wurtzite indium nitride, P on the N site (PN) | r²SCAN | nearest-neighbour distance d_NN of P (neighbour: In), charge 0 2.41 Å | P displacement from the ideal lattice site, charge state 0 0.03 Å